Computed values

Q: What does HISS give for an As vacancy near the interface of Al2O3 on cation-terminated In0.5Ga0.5As(001) (2.0 Å into the In0.5Ga0.5As from interface 1, the upper cation-terminated (001) face of In0.5Ga0.5As against Al2O3, at a site bonded to 2 Ga + 2 In) (remark: one site in one model; shallow levels aren't counted; includes a wider rearrangement of the stack)?
A: The lowest-energy charge state with the Fermi level at the In₀.₅Ga₀.₅As valence band edge is 1 e and the stable charge state for the Fermi level at the In₀.₅Ga₀.₅As conduction band minimum is -1 e.